Compound; Case; Functional; Remark; Result
underdense amorphous InGaZnO4 of density 5.53 g/cm³; Zn atom (bonded to 5 O at 1.94 to 2.29 Å), no defects, quench #1; r2SCAN with semicore states; "such values missed their lab check; a learned potential made the glass; the sign means little, as η is near 1"; C_Q(⁶⁷Zn) -15.0 MHz
a-InGaZnO (In:Ga:Zn = 1:1:2); "Zn atom (bonded to 4 O; 3.88 Å from the defect) at an O vacancy holding one H (charge +1; as H on metal; the missing O was bonded to 3 In and 1 Zn; nearest metals Zn at 1.9 Å, In at 2.2 Å, In at 2.3 Å, In at 2.7 Å and Zn at 3.6 Å)"; LAK on r2SCAN geometries; "such values missed their lab check; a learned potential made the glass; includes a lasting rearrangement of the glass"; C_Q(⁶⁷Zn) 21.5 MHz
amorphous In-Zn-O with In:Zn = 1:5; "Zn atom (bonded to 4 O; 2.25 Å from the defect) at an O vacancy (charge +2; the missing O was bonded to 4 Zn; nearest metals Zn at 1.9 Å, Zn at 2.3 Å, Zn at 2.3 Å, Zn at 2.6 Å and Zn at 3.1 Å)"; DFT (r2SCAN); "such values missed their lab check; a learned potential made the glass"; "C_Q(⁶⁷Zn) 29.4 MHz; electric-field-gradient (EFG) asymmetry η 0.27"
amorphous In-Ga-Zn oxide (In:Ga:Zn = 1:1:4); "Zn atom (bonded to 5 O; 2.46 Å from the defect) at interstitial H (charge -1; as H on metal; nearest metals Ga at 1.6 Å, In at 2.2 Å, Zn at 2.5 Å, In at 3.4 Å and Ga at 3.5 Å)"; DFT (r2SCAN); "such values missed their lab check; a learned potential made the glass; usually not the lowest form at this charge; includes a lasting rearrangement of the glass"; "C_Q(⁶⁷Zn) -14.8 MHz; electric-field-gradient (EFG) asymmetry η 0.69"
a-InGaZnO (In:Ga:Zn = 2:1:2); "Zn atom (bonded to 4 O; 3.15 Å from the defect) at interstitial H (charge +1; as a hydroxyl; nearest metals Zn at 2.4 Å, In at 2.5 Å, Ga at 2.5 Å, Ga at 2.5 Å and Zn at 2.6 Å)"; LAK on r2SCAN geometries; "such values missed their lab check; a learned potential made the glass"; C_Q(⁶⁷Zn) 33.6 MHz
a-InGaZnO (In:Ga:Zn = 2:1:3); Zn atom (bonded to 5 O at 1.99 to 2.49 Å), no defects, quench #1; r2SCAN with semicore states; "such values missed their lab check; a learned potential made the glass"; C_Q(⁶⁷Zn) -20.4 MHz
amorphous In-Zn-O with In:Zn = 1:3; Zn atom (bonded to 4 O at 1.89 to 2.14 Å), no defects, quench #1; DFT (r2SCAN); "such values missed their lab check; a learned potential made the glass"; "C_Q(⁶⁷Zn) -23.9 MHz; electric-field-gradient (EFG) asymmetry η 0.63"
amorphous In-Ga-Zn oxide (In:Ga:Zn = 1:3:6); "Zn atom (bonded to 4 O; 3.34 Å from the defect) at interstitial H (charge -1; as H on metal; nearest metals Ga at 1.6 Å, Zn at 2.0 Å, Zn at 2.1 Å, Zn at 3.2 Å and Zn at 3.3 Å)"; LAK on r2SCAN geometries; "such values missed their lab check; a learned potential made the glass; usually not the lowest form at this charge"; C_Q(⁶⁷Zn) -13.0 MHz
amorphous In-Zn oxide (In:Zn = 1:2); "Zn atom (bonded to 4 O; 3.39 Å from the defect) at an O vacancy holding one H (charge -1; as H on metal; the missing O was bonded to 2 In and 2 Zn; nearest metals Zn at 1.9 Å, Zn at 2.0 Å, In at 2.2 Å, In at 2.4 Å and Zn at 3.3 Å)"; LAK on r2SCAN geometries; "such values missed their lab check; a learned potential made the glass; it may ionize in a larger cell; metals trap two of the electrons, and in HSE06 such forms are almost never as stable as charge +1"; C_Q(⁶⁷Zn) 31.3 MHz
amorphous In-Ga-Zn oxide (In:Ga:Zn = 1:3:2); "Zn atom (neighbours O at 1.91, 1.94, 1.96 and 2.32 Å; nearest metal Ga at 2.82 Å; 2.35 Å from the defect) at interstitial H (charge +1; as a hydroxyl; nearest metals Zn at 2.4 Å, Zn at 2.5 Å, Ga at 2.6 Å, Zn at 2.7 Å and In at 2.7 Å)"; DFT (r2SCAN); "such values missed their lab check; a learned potential made the glass"; "C_Q(⁶⁷Zn) 31.5 MHz; electric-field-gradient (EFG) asymmetry η 0.42"
amorphous Ga-Zn oxide (Ga:Zn = 1:1); "Zn atom (neighbours O at 1.93, 2.00 and 2.03 Å; H at 1.60 Å; nearest metal Ga at 2.90 Å; 1.6 Å from the defect) at interstitial H (charge -1; as H on metal; nearest metals Zn at 1.6 Å, Zn at 1.9 Å, Ga at 2.2 Å, Ga at 3.0 Å and Ga at 3.1 Å)"; HSE06 on r2SCAN geometries; "such values missed their lab check; a learned potential made the glass; usually not the lowest form at this charge"; "C_Q(⁶⁷Zn) -19.8 MHz; electric-field-gradient (EFG) asymmetry η 0.82"
a-InGaZnO (In:Ga:Zn = 3:1:2); Zn atom (bonded to 5 O at 1.96 to 2.21 Å), no defects, quench #4; DFT (r2SCAN); "such values missed their lab check; a learned potential made the glass"; "C_Q(⁶⁷Zn) -20.5 MHz; electric-field-gradient (EFG) asymmetry η 0.22"